When Ba-doped tetragonal (P42/nmc) ZrO2 with Ba on 3.12% of cation sites and compensating vacancies on 1.56% of O sites (clamped to the polar phase's (111) plane at 0% biaxial strain, in its own lowest orientation, one quasi-random Zr31BaO63 cell) is calculated with DFT (PBEsol) (remark: not checked against measurements), the short lattice constant of the pseudocubic cell is 5.099 angstrom, the intermediate edge length of the pseudocubic cell is 5.101 angstrom and the long-axis lattice parameter of the pseudocubic cell is 5.200 angstrom.

We ran DFT (LDA) on monoclinic (P21/c) HfO2 with Dy on 12.5% of the cation sites and compensating vacancies on 3.12% of the O sites (stress-free, one quasi-random Hf28Dy4O62 cell) (remark: not checked against measurements) and found that its short lattice constant of the pseudocubic cell is 5.101 angstrom, its intermediate edge length of the pseudocubic cell is 5.158 angstrom and its long-axis lattice parameter of the pseudocubic cell is 5.250 angstrom.

When polar orthorhombic Hf0.5Zr0.5O2 (space group 29) with cation-site Al at 6.25% and compensating O vacancies on 1.56% of the O sublattice (clamped to the polar phase's (001) plane at -2% biaxial strain, in its own lowest orientation, one quasi-random Hf15Zr15Al2O63 cell) is calculated with DFT (LDA) (remark: not checked against measurements), the short lattice constant of the pseudocubic cell is 4.878 angstrom, the intermediate edge length of the pseudocubic cell is 5.075 angstrom and the long-axis lattice parameter of the pseudocubic cell is 5.197 angstrom.

We ran DFT (PBEsol) on antipolar o-ZrO2 (Pbca) with 3.12% Sr cation substitution compensated by 1.56% vacancies on the O sublattice (clamped to the polar phase's (001) plane at +3% biaxial strain, in its own lowest orientation, one quasi-random Zr31SrO63 cell) (remark: not checked against measurements) and found that its short lattice constant of the pseudocubic cell is 4.912 angstrom, its intermediate edge length of the pseudocubic cell is 5.207 angstrom and its long-axis lattice parameter of the pseudocubic cell is 5.425 angstrom.

We ran DFT (r2SCAN) on Si-doped monoclinic ZrO2 (P21/c) with 6.25% of cation sites substituted (clamped to the polar phase's (111) plane at +3% biaxial strain, in its own lowest orientation, one quasi-random Zr30Si2O64 cell) (remark: not checked against measurements) and found that its short lattice constant of the pseudocubic cell is 5.018 angstrom, its intermediate edge length of the pseudocubic cell is 5.227 angstrom and its long-axis lattice parameter of the pseudocubic cell is 5.305 angstrom.

We ran DFT (PBEsol) on oxygen-deficient HfO2 in the antipolar Pbca phase, with 6.25% of oxygen sites empty and no charge compensation (stress-free, Hf32O60 cell) (remark: not checked against measurements) and found that its short lattice constant of the pseudocubic cell is 4.983 angstrom, its intermediate edge length of the pseudocubic cell is 5.002 angstrom and its long-axis lattice parameter of the pseudocubic cell is 5.225 angstrom.

When Mg-doped tetragonal (P42/nmc) ZrO2 with Mg on 3.12% of cation sites and compensating vacancies on 1.56% of O sites (clamped to the polar phase's (001) plane at -2% biaxial strain, in its own lowest orientation, one quasi-random Zr31MgO63 cell) is calculated with DFT (r2SCAN) (remark: not checked against measurements), the short lattice constant of the pseudocubic cell is 4.969 angstrom, the intermediate edge length of the pseudocubic cell is 5.129 angstrom and the long-axis lattice parameter of the pseudocubic cell is 5.171 angstrom.

We ran DFT (LDA) on Si-doped t-HfO2 (P42/nmc) with 6.25% cation substitution and 3.12% of O sites vacant, the vacancies left uncompensated (stress-free, one quasi-random Hf30Si2O62 cell) (remark: not checked against measurements) and found that its short lattice constant of the pseudocubic cell is 4.972 angstrom, its intermediate edge length of the pseudocubic cell is 4.990 angstrom and its long-axis lattice parameter of the pseudocubic cell is 5.110 angstrom.

We ran DFT (PBEsol) on Sc-doped tetragonal (P42/nmc) ZrO2 with Sc on 6.25% of cation sites and compensating vacancies on 1.56% of O sites (clamped to the polar phase's (111) plane at 0% biaxial strain, in its own lowest orientation, one quasi-random Zr30Sc2O63 cell) (remark: not checked against measurements) and found that its short lattice constant of the pseudocubic cell is 5.069 angstrom, its intermediate edge length of the pseudocubic cell is 5.073 angstrom and its long-axis lattice parameter of the pseudocubic cell is 5.168 angstrom.

We ran DFT (LDA) on B-doped m-HfO2 (P21/c), 6.25 cat% B, with 1.56% compensating O vacancies (stress-free, one quasi-random Hf30B2O63 cell) (remark: not checked against measurements) and found that its short lattice constant of the pseudocubic cell is 5.054 angstrom, its intermediate edge length of the pseudocubic cell is 5.097 angstrom and its long-axis lattice parameter of the pseudocubic cell is 5.252 angstrom.

We ran DFT (LDA) on tetragonal (P42/nmc) Hf0.5Zr0.5O2 with Al on 18.8% of the cation sites and compensating vacancies on 4.69% of the O sites (stress-free, one quasi-random Hf13Zr13Al6O61 cell) (remark: not checked against measurements; the tetragonal cell is distorted, and is tetragonal only on average) and found that its short lattice constant of the pseudocubic cell is 4.962 angstrom, its intermediate edge length of the pseudocubic cell is 4.986 angstrom and its long-axis lattice parameter of the pseudocubic cell is 5.085 angstrom.

We ran r²SCAN+rVV10 on Y-doped tetragonal (P42/nmc) Hf0.5Zr0.5O2 with Y on 6.25% of cation sites and compensating vacancies on 1.56% of O sites (clamped to the polar phase's (111) plane at +1% biaxial strain, in its own lowest orientation, one quasi-random Hf15Zr15Y2O63 cell) (remark: not checked against measurements; the tetragonal cell is distorted, and is tetragonal only on average) and found that its short lattice constant of the pseudocubic cell is 5.093 angstrom, its intermediate edge length of the pseudocubic cell is 5.104 angstrom and its long-axis lattice parameter of the pseudocubic cell is 5.204 angstrom.

We ran hybrid DFT (HSE06) on Sn-doped monoclinic ZrO2 (P21/c) with 18.8% of cation sites substituted (stress-free, one quasi-random Zr26Sn6O64 cell) (remark: not checked against measurements) and found that its short lattice constant of the pseudocubic cell is 5.132 angstrom, its intermediate edge length of the pseudocubic cell is 5.149 angstrom and its long-axis lattice parameter of the pseudocubic cell is 5.384 angstrom.

We ran hybrid DFT (HSE06) on ZrO2, tetragonal, S.G. P42/nmc, cation sites 3.12% Ga and 3.12% Ta (stress-free, one quasi-random Zr30GaTaO64 cell) (remark: not checked against measurements) and found that its short lattice constant of the pseudocubic cell is 5.068 angstrom, its intermediate edge length of the pseudocubic cell is 5.068 angstrom and its long-axis lattice parameter of the pseudocubic cell is 5.219 angstrom.

We ran hybrid DFT (HSE06) on HfO2, tetragonal, S.G. P42/nmc, cation sites 12.5% Y and 12.5% Ta (stress-free, one quasi-random Hf24Y4Ta4O64 cell) (remark: not checked against measurements; the tetragonal cell is distorted, and is tetragonal only on average) and found that its short lattice constant of the pseudocubic cell is 5.093 angstrom, its intermediate edge length of the pseudocubic cell is 5.106 angstrom and its long-axis lattice parameter of the pseudocubic cell is 5.181 angstrom.

We ran DFT (LDA) on (Ca, Nb) co-doped monoclinic HfO2 (P21/c) with 3.12% Ca and 6.25% Nb on the cation sites (stress-free, one quasi-random Hf29Nb2CaO64 cell) (remark: not checked against measurements) and found that its short lattice constant of the pseudocubic cell is 5.047 angstrom, its intermediate edge length of the pseudocubic cell is 5.142 angstrom and its long-axis lattice parameter of the pseudocubic cell is 5.212 angstrom.

We ran DFT (LDA) on tetragonal (P42/nmc) Hf0.5Zr0.5O2 (clamped to the polar phase's (101) plane at -1% biaxial strain, in its own lowest orientation, one quasi-random Hf16Zr16O64 cell) (remark: not checked against measurements) and found that its short lattice constant of the pseudocubic cell is 4.947 angstrom, its intermediate edge length of the pseudocubic cell is 5.033 angstrom and its long-axis lattice parameter of the pseudocubic cell is 5.117 angstrom.

We ran hybrid DFT (HSE06) on Sb-doped tetragonal (P42/nmc) ZrO2 with Sb on 6.25% of cation sites and compensating vacancies on 1.56% of O sites (stress-free, one quasi-random Zr30Sb2O63 cell) (remark: not checked against measurements; the tetragonal cell is distorted, and is tetragonal only on average) and found that its short lattice constant of the pseudocubic cell is 5.092 angstrom, its intermediate edge length of the pseudocubic cell is 5.107 angstrom and its long-axis lattice parameter of the pseudocubic cell is 5.229 angstrom.

When tetragonal P42/nmc HfO2 co-doped with Sc on 3.12% of cation sites and H on 1.56% of anion sites (stress-free, one quasi-random Hf31ScO63H cell) is calculated with DFT (PBEsol) (remark: not checked against measurements), the short lattice constant of the pseudocubic cell is 5.043 angstrom, the intermediate edge length of the pseudocubic cell is 5.043 angstrom and the long-axis lattice parameter of the pseudocubic cell is 5.160 angstrom.

We ran DFT (r2SCAN) on antipolar o-HfO2 (Pbca) with 6.25% Cd cation substitution compensated by 3.12% vacancies on the O sublattice (stress-free, one quasi-random Hf30Cd2O62 cell) (remark: not checked against measurements) and found that its short lattice constant of the pseudocubic cell is 5.002 angstrom, its intermediate edge length of the pseudocubic cell is 5.098 angstrom and its long-axis lattice parameter of the pseudocubic cell is 5.241 angstrom.

When antipolar orthorhombic (Pbca) ZrO2 with Gd on 6.25% of the cation sites and compensating vacancies on 1.56% of the O sites (clamped to the polar phase's (001) plane at 0% biaxial strain, in its own lowest orientation, one quasi-random Zr30Gd2O63 cell) is calculated with DFT (PBEsol) (remark: not checked against measurements), the short lattice constant of the pseudocubic cell is 5.052 angstrom, the intermediate edge length of the pseudocubic cell is 5.077 angstrom and the long-axis lattice parameter of the pseudocubic cell is 5.262 angstrom.

When Ce-doped monoclinic ZrO2 (P21/c) with 3.12% of cation sites substituted (stress-free, one quasi-random Zr31CeO64 cell) is calculated with DFT (r2SCAN), the short lattice constant of the pseudocubic cell is 5.168 angstrom, the intermediate edge length of the pseudocubic cell is 5.234 angstrom and the long-axis lattice parameter of the pseudocubic cell is 5.344 angstrom.

We ran DFT (LDA) on P21/c HfO2 co-doped with 3.12% V on the cation sublattice and 1.56% N on the anion sublattice (stress-free, one quasi-random Hf31VO63N cell) (remark: not checked against measurements) and found that its short lattice constant of the pseudocubic cell is 5.044 angstrom, its intermediate edge length of the pseudocubic cell is 5.132 angstrom and its long-axis lattice parameter of the pseudocubic cell is 5.209 angstrom.

When orthorhombic Pbcn Hf0.75Zr0.25O2 (stress-free, one quasi-random Hf24Zr8O64 cell) is calculated with DFT (PBEsol), the short lattice constant of the pseudocubic cell is 4.924 angstrom, the intermediate edge length of the pseudocubic cell is 5.200 angstrom and the long-axis lattice parameter of the pseudocubic cell is 5.707 angstrom.